Calculated properties

Cs2Ga2As2O in C2/m by PBEsol → V/N 26 Å³/atom
Mo2AlC in P6_3/mmc, No. 194, fixed Ta2AlC cell by PBEsol → softest optical mode frequency at q = 0 (negative if unstable) 63.99 cm⁻¹
ZrSnO4 in P-42_1m, No. 113, SL with (m, n) = (2, 2) by r2SCAN → isotropic average of the lattice thermal conductivity tensor at room temperature 19.95 W m-1 K-1, in-plane (⊥ c) lattice thermal conductivity at room temperature 18.57 W m-1 K-1, κL,c(300 K) 22.70 W m-1 K-1, orientation-averaged phonon thermal conductivity at room temperature for isotopically pure material 20.40 W m-1 K-1
CaLaAgSe3 in P2_1/m, No. 11, fixed CaLaAgTe3 cell by LDA → calculated direct band gap 1.187 eV
Zr4Se7S in Cm, No. 8 by BEEF-vdW → V/N 28 Å³/atom
HfTiAu2 in P4mm, No. 99 by r2SCAN+SOC → V/N 18 Å³/atom
Lu3AlC2F4 in Cm, No. 8 by LC-ωPBE → calculated direct band gap 7.229 eV
Mg3ZnO4 in Pmmm, No. 47, -2.4% biaxial strain parallel to (001) by PET-OMAD-S (machine-learned potential) → isotropic average of the lattice thermal conductivity tensor at room temperature 20.93 W m-1 K-1, orientation-averaged phonon thermal conductivity at room temperature for isotopically pure material 21.86 W m-1 K-1